| Crystal | Symmetry | lab value | Theory | Result |
|---|---|---|---|---|
| MgMn2Fe2(PO4)4 | Pm | - | r2SCAN+U | states at the Fermi level per eV per atom of its element (Mn 3d) 0.30; states at the Fermi level per eV per atom of its element (Fe 3d) 1.91; states at the Fermi level per eV per atom of its element (P 3p) 0.006; states at the Fermi level per eV per atom of its element (O 2p) 0.050 |
| 3R-tantalum disulfide | R3m, rhombohedral | TaS2 (hexagonal): density = 6.86 g/cm³ (298 K) | r2SCAN+rVV10 | shear modulus 33.3 GPa; Young's modulus 83.0 GPa; Poisson ratio 0.24; density 6.91 g/cm³; hydrostatic bulk modulus 37.8 GPa; universal anisotropy index 6.6 |
| Li2HgZnCl6 | R3, rhombohedral | - | DFT-r2SCAN | mean electron effective mass 0.54 m_e |
| YMgGaGe2 | P3m1, trigonal | - | DFT-r2SCAN | nearest neighbours (Mg–Ge) 2.60 Å; nearest neighbours (Ga–Ge) 2.62 Å; nearest neighbours (Y–Ge) 2.95 Å |